Computed values

zinc-blende silicon carbide, hydrogen at an interstitial site adjacent to a carbon vacancy, 3C polytype, charge 0, spin 1/2, about C2v symmetry, nucleus: C with 4 Si at 1.88 to 1.89 Å, 4.7 Å from the atom with the most spin, mean of 2 alike by r2SCAN on HSE06 geometries (remark: in a test radical the isotropic part was over 25% off the all-electron value) => A_iso(¹³C) 9.01 MHz, ¹³C anisotropic hyperfine parameter b (A∥ = a + 2b) 1.29 MHz